First-principles data

Q: What does PBEsol give for Hf3ZrO8 (P-42m, No. 111) ((001) in-plane biaxial strain of +1%, no out-of-plane cell relaxation) (remark: doubtful)?
A: The min. O–1NN distance is 2.055 angstrom.

Task: estimate the PBE result for TaNbO5 (P2/m, No. 10).
Answer: min. O–1NN distance 1.809 angstrom and longest center-to-vertex distance in the O coordination polyhedron 1.937 angstrom

Task: estimate the r²SCAN result for LuInTa2O8 (P2).
Answer: min. O–1NN distance 1.885 angstrom and longest center-to-vertex distance in the O coordination polyhedron 2.162 angstrom

Task: estimate the PBEsol result for monoclinic zirconium(IV) oxide.
Answer: min. O–1NN distance 2.052 angstrom and longest center-to-vertex distance in the O coordination polyhedron 2.251 angstrom

Task: estimate the PBEsol result for H2CdO2 (Cm, No. 8) ([100] axis strained by +2%, remaining dimensions unchanged) (remark: doubtful).
Answer: min. O–1NN distance 0.987 angstrom

Task: estimate the PBEsol result for Ba2CaB2O6 (C2/m, No. 12).
Answer: min. O–1NN distance 1.386 angstrom and longest center-to-vertex distance in the O coordination polyhedron 1.393 angstrom

Task: estimate the PBEsol result for monoclinic lanthanum orthotantalate.
Answer: min. O–1NN distance 1.925 angstrom and longest center-to-vertex distance in the O coordination polyhedron 2.038 angstrom

Q: What does PBEsol give for Cu3In2AlO6 (C2/m, No. 12)?
A: The min. O–1NN distance is 1.805 angstrom and the longest center-to-vertex distance in the O coordination polyhedron is 2.178 angstrom.

Q: What does PBEsol give for vanadium(IV) oxide(B)?
A: The min. O–1NN distance is 1.701 angstrom and the longest center-to-vertex distance in the O coordination polyhedron is 2.235 angstrom.

Task: estimate the PBEsol result for monoclinic Li2MnO3 (remark: not the ground state).
Answer: min. O–1NN distance 1.890 angstrom and longest center-to-vertex distance in the O coordination polyhedron 2.142 angstrom

Task: estimate the PBEsol result for RbOH (P21/m) (+1.5% biaxial strain in the (010) plane, other dimensions held) (remark: doubtful).
Answer: min. O–1NN distance 0.976 angstrom and longest center-to-vertex distance in the O coordination polyhedron 0.976 angstrom

Task: estimate the PBEsol result for hafnium titanate (HfTiO4) (P2_1/c, No. 14).
Answer: min. O–1NN distance 1.935 angstrom and longest center-to-vertex distance in the O coordination polyhedron 2.093 angstrom

Task: estimate the PBEsol result for SnWO5 (Pmc2_1, No. 26) ((100)-plane biaxial strain: +2%) (remark: doubtful).
Answer: min. O–1NN distance 1.747 angstrom

Task: estimate the PBE result for ZrTi3O8 (Cm).
Answer: min. O–1NN distance 1.754 angstrom and longest center-to-vertex distance in the O coordination polyhedron 2.220 angstrom

Q: What does PBEsol give for hafnium zirconate (HfZrO4) (Pc, No. 7)?
A: The min. O–1NN distance is 2.030 angstrom and the longest center-to-vertex distance in the O coordination polyhedron is 2.242 angstrom.

Q: What does rVV10 give for CrMo3O12 (Pm, No. 6) (remark: doubtful)?
A: The min. O–1NN distance is 1.579 angstrom.

Q: What does PBEsol give for GaScO3 (Cm, No. 8)?
A: The min. O–1NN distance is 1.864 angstrom and the longest center-to-vertex distance in the O coordination polyhedron is 2.160 angstrom.

Task: estimate the PBEsol result for tin(IV) oxide (SnO2) (C2, No. 5).
Answer: min. O–1NN distance 1.939 angstrom and longest center-to-vertex distance in the O coordination polyhedron 1.968 angstrom

Task: estimate the PBE result for an isolated sheet of NbOBrI (ε_biax = +1.5% in plane) (remark: doubtful).
Answer: min. O–1NN distance 1.798 angstrom and longest center-to-vertex distance in the O coordination polyhedron 2.194 angstrom

Q: What does PBEsol give for La2TaAsO8 (Cm)?
A: The min. O–1NN distance is 1.787 angstrom and the longest center-to-vertex distance in the O coordination polyhedron is 1.980 angstrom.

Q: What does PBE give for CaCd2ZnO4 (Pm, No. 6)?
A: The min. O–1NN distance is 1.978 angstrom and the longest center-to-vertex distance in the O coordination polyhedron is 2.307 angstrom.

Task: estimate the PBE result for WMoO6 (P2_1/m, No. 11) (external pressure of 4 GPa) (remark: doubtful).
Answer: min. O–1NN distance 1.716 angstrom

Q: What does PBE give for clinopyroxene magnesium metagermanate (C2/c, No. 15) (remark: doubtful)?
A: The min. O–1NN distance is 1.727 angstrom.

Task: estimate the PBE result for aluminum orthotantalate (AlTaO4) (C2/m, No. 12).
Answer: min. O–1NN distance 1.822 angstrom and longest center-to-vertex distance in the O coordination polyhedron 2.173 angstrom